According to r2SCAN, the P-4m2 phase of InAlP2 with zinc substituted for 6.25% of its aluminum atoms (6.8×10²⁰ dopants per cm³) (ordered alloy, neutral dopants in a periodic supercell, undoped r2SCAN lattice parameters, without SOC) (remark: the same calculation in HSE06 missed its lab check) has a theoretical shift in bandgap energy from the undoped to the doped crystal (host-like band edges) of -0.015 eV. At the LAK on r2SCAN geometries level, Zn2SnO4 (P4122) doped to 1.5×10²¹ cm⁻³ with Sb on the Zn sublattice (6.25% of sites) (neutral dopants periodically arranged on sites of symmetry 2 with 4-fold oxygen coordination, undoped lattice constants from r2SCAN, SOC omitted) (remark: the same calculation in HSE06 missed its lab check) shows a theoretical shift in bandgap energy from the undoped to the doped crystal (host-like band edges) of 0.618 eV. According to r2SCAN, rutile GeO2 (P42/mnm) with Mo on 4.17% of the Ge sites (1.5×10²¹ cm⁻³) (periodic array of neutral dopants, at the undoped r2SCAN lattice, no spin-orbit coupling) (remark: not checked against measurements; other states lie between the host-like edges) has a theoretical shift in bandgap energy from the undoped to the doped crystal (host-like band edges) of 0.215 eV.